We ran revPBE on rock-salt YN (#225) and found that its lattice constant a is 4.931 Å. Measurements on YN (Fm-3m) find a = 4.877 Å (NaCl type, 296 K).

We ran rVV10 on O6 Os2 Rb1 (#227) and found that its lattice constant a is 10.248 Å. In the lab, it shows a = 10.114 Å (β-pyrochlore).